At the r2SCAN level, V$_{2}$AuGe (P$\bar{1}$, triclinic) shows a ρ$_{calc}$ of 10.32 g/cm3, a signed distance to the hull of all other phases (positive above) of 42 meV per atom, a cohesive energy E$_{c}$ of 4.44 eV atom⁻¹ and an electronic DOS g(E$_{F}$) of 0.42 per eV per atom.
At the r2SCAN level, YAl$_{3}$N$_{4}$ (P3m1, trigonal) shows a ρ$_{calc}$ of 3.99 g/cm3, a signed distance to the hull of all other phases (positive above) of 216 meV per atom and a cohesive energy E$_{c}$ of 5.75 eV atom⁻¹.
At the r2SCAN level, IrCu$_{2}$Ag (P4/nmm, tetragonal) shows a ρ$_{calc}$ of 13.08 g/cm3, a signed distance to the hull of all other phases (positive above) of 31 meV per atom, a cohesive energy E$_{c}$ of 4.41 eV atom⁻¹ and an electronic DOS g(E$_{F}$) of 0.43 per eV per atom.
According to r2SCAN, magnesium nitride (Pn$\bar{3}$m, cubic) (no spin) has a ρ$_{calc}$ of 2.67 g/cm3 and a cohesive energy E$_{c}$ of 3.43 eV atom⁻¹. When Mg3N2 (Ia-3) is measured, the cohesive energy is 439.58 kcal/mol (0 K). When Mg3N2 (Mn2O3 type, Ia-3) is measured, the density is 2.712 g/cm³.
At the r2SCAN+rVV10 level, YCu$_{5}$S$_{4}$ (Pna2$_{1}$, orthorhombic) shows a ρ$_{calc}$ of 5.34 g/cm3, a signed distance to the hull of all other phases (positive above) of 32 meV per atom and a cohesive energy E$_{c}$ of 4.48 eV atom⁻¹.
At the r2SCAN level, MgSi5 (P31m) shows a ρ$_{calc}$ of 2.29 g/cm3, a signed distance to the hull of all other phases (positive above) of 56 meV per atom and a cohesive energy E$_{c}$ of 4.17 eV atom⁻¹.
According to r2SCAN+rVV10, Cu2Sb (P4/nmm) (no spin) has a ρ$_{calc}$ of 8.66 g/cm3, a cohesive energy E$_{c}$ of 3.66 eV atom⁻¹ and an electronic DOS g(E$_{F}$) of 0.264 per eV per atom. Measurements on Cu2Sb (cuprostibite, P4/nmm) find a density of 8.42 g/cm³ (calculated from cell, natural mineral, X-ray).
At the r2SCAN+rVV10 level, TbTiTaN4 (Pbca) shows a ρ$_{calc}$ of 9.23 g/cm3 and a signed distance to the hull of all other phases (positive above) of -4 meV per atom.
At the r2SCANh level, Dy$_{3}$CuSiS$_{7}$ (P6$_{3}$, hexagonal) shows a ρ$_{calc}$ of 5.58 g/cm3 and a signed distance to the hull of all other phases (positive above) of -34 meV per atom. Measurements on it find a density of 5.591 g/cm³ (hexagonal, calculated from X-ray cell).
According to r2SCAN+rVV10, Mn$_{3}$Se$_{2}$S (R$\bar{3}$m, rhombohedral) has a ρ$_{calc}$ of 5.28 g/cm3, a signed distance to the hull of all other phases (positive above) of 10 meV per atom and a cohesive energy E$_{c}$ of 4.12 eV atom⁻¹.
At the r2SCAN+U level, ZnNi$_{2}$ZrO$_{5}$ (Cmcm, orthorhombic) shows a ρ$_{calc}$ of 6.53 g/cm3 and a signed distance to the hull of all other phases (positive above) of 108 meV per atom.
At the r2SCAN level, Ca$_{4}$C$_{3}$ (Pc, monoclinic) shows a ρ$_{calc}$ of 2.09 g/cm3, a cohesive energy E$_{c}$ of 4.64 eV atom⁻¹ and an electronic DOS g(E$_{F}$) of 0.36 per eV per atom.
According to r2SCAN, CuAgC (P2/m, monoclinic) has a ρ$_{calc}$ of 7.97 g/cm3, a signed distance to the hull of all other phases (positive above) of 98 meV per atom, a cohesive energy E$_{c}$ of 4.69 eV atom⁻¹ and an electronic DOS g(E$_{F}$) of 0.19 per eV per atom.
At the r2SCAN level, TiPd$_{3}$Si$_{3}$ (P6$_{3}$/mmc, hexagonal) shows a ρ$_{calc}$ of 6.40 g/cm3, a signed distance to the hull of all other phases (positive above) of 313 meV per atom, a cohesive energy E$_{c}$ of 4.78 eV atom⁻¹ and an electronic DOS g(E$_{F}$) of 0.41 per eV per atom.
According to r2SCAN, TiW$_{3}$Si$_{2}$ (Fdd2, orthorhombic) has a ρ$_{calc}$ of 12.47 g/cm3, a signed distance to the hull of all other phases (positive above) of 32 meV per atom, a cohesive energy E$_{c}$ of 6.66 eV atom⁻¹ and an electronic DOS g(E$_{F}$) of 0.46 per eV per atom.
According to r2SCAN+rVV10, CrFe$_{3}$As$_{3}$ (P6$_{3}$/mmc, hexagonal) has a ρ$_{calc}$ of 6.98 g/cm3, a signed distance to the hull of all other phases (positive above) of 109 meV per atom, a cohesive energy E$_{c}$ of 4.04 eV atom⁻¹ and an electronic DOS g(E$_{F}$) of 0.60 per eV per atom.
At the r2SCAN level, SrMn$_{2}$Ge (Cmcm, orthorhombic) shows a ρ$_{calc}$ of 4.87 g/cm3, a signed distance to the hull of all other phases (positive above) of 181 meV per atom, a cohesive energy E$_{c}$ of 3.28 eV atom⁻¹ and an electronic DOS g(E$_{F}$) of 0.31 per eV per atom.
At the r2SCAN level, Sr$_{2}$Ag$_{2}$O$_{3}$ (Cc, monoclinic) shows a ρ$_{calc}$ of 5.46 g/cm3, a signed distance to the hull of all other phases (positive above) of 133 meV per atom and a cohesive energy E$_{c}$ of 4.23 eV atom⁻¹.
At the r2SCAN level, Sr$_{2}$Ru$_{2}$O$_{7}$ (Fd$\bar{3}$m, cubic) shows a ρ$_{calc}$ of 5.71 g/cm3, a signed distance to the hull of all other phases (positive above) of 81 meV per atom, a cohesive energy E$_{c}$ of 5.17 eV atom⁻¹ and an electronic DOS g(E$_{F}$) of 0.22 per eV per atom.
According to r2SCAN, Cu3Zn2O5 (P42/mmc) has a ρ$_{calc}$ of 5.95 g/cm3, a signed distance to the hull of all other phases (positive above) of 50 meV per atom and a cohesive energy E$_{c}$ of 3.95 eV atom⁻¹.
According to r2SCAN, SrFeAsO (Imm2, orthorhombic) has a ρ$_{calc}$ of 5.51 g/cm3, a signed distance to the hull of all other phases (positive above) of -11 meV per atom and a cohesive energy E$_{c}$ of 4.60 eV atom⁻¹.
At the r2SCAN level, Sc2GeTe (R-3m) shows a ρ$_{calc}$ of 5.15 g/cm3, a signed distance to the hull of all other phases (positive above) of 20 meV per atom, a cohesive energy E$_{c}$ of 4.73 eV atom⁻¹ and an electronic DOS g(E$_{F}$) of 0.13 per eV per atom.
At the HSE06 level, Ge2TcO6 (Pbcn) shows a ρ$_{calc}$ of 6.48 g/cm3 and a signed distance to the hull of all other phases (positive above) of 45 meV per atom.
According to r2SCAN+rVV10, Cs$_{3}$RbCdCr$_{3}$Br$_{12}$ (R$\bar{3}$, rhombohedral) has a ρ$_{calc}$ of 4.69 g/cm3, a signed distance to the hull of all other phases (positive above) of 19 meV per atom and a cohesive energy E$_{c}$ of 3.13 eV atom⁻¹.